Within PET-OMat-S (machine-learned potential), an isolated sheet of InBCO is found to have a lowest optical phonon at the zone centre (negative if imaginary) of -110.7 cm⁻¹.